Computed values

| Crystal | Case | Method | Remark | Result |
|---|---|---|---|---|
| w-MgS with a 180° domain wall on (31-40) | IDB*, kink density 1 per 3.5 cells, wall displacement via kink migration, ε_xx = ε_yy = -3% with z along the polar axis | LDA on r²SCAN+rVV10 geometries | not checked against measurements | γ_DW 127.3 mJ/m²; barrier to domain-wall propagation by one step, whole wall moving together 69.1 mJ/m² |
| H/Co(0001) (θ = 1 ML, fcc hollows) | reaction aniline → NHPh* + H* (by N-H scission), 0.84 nm² of surface per supercell | rev-vdW-DF2//r²SCAN+rVV10 | not checked against measurements | reaction energy with the products still adsorbed, referenced to the separated reactants 1.29 eV |
| non-crystalline HfO2 with 6.7 surface OH groups per square nanometer | reaction HfI4 → HfI4* (between the inhibitors) at a full inhibitor layer of (dimethylamino)trimethylsilane (bound by SiMe3(NMe2) + H* → SiC3H9* + C2H7N; 2.5 per nm²), less one molecule per cell,, in-plane cell area 1.19 nm², pressure of the gas 10 Pa | transition-state theory on optB88-vdW//r²SCAN+rVV10 | not checked against measurements; a higher saddle may lie on the way; a lower path may exist; from a constrained structure, not a true saddle; one patch of a glass that a learned potential made; the product can fall back, so it assumes a further step that takes 1 s; the top may be a constrained point on the way into the layer; with estimated vibrations | log10 of the site-normalized net reaction rate in s⁻¹ at 150 °C, with competing channels neglected 3.9; log10 of the site-normalized net reaction rate in s⁻¹ at 250 °C, with competing channels neglected 2.5; log10 of the site-normalized net reaction rate in s⁻¹ at 350 °C, with competing channels neglected -0.2 |
| gas-phase reaction GaMe2(OiPr) + NH3 → GaMe2(NH2) + iPrOH | - | CCSD(T)//PBE0-D3(BJ) | not checked against measurements | enthalpy of reaction at 298 K 23.8 kJ mol⁻¹ |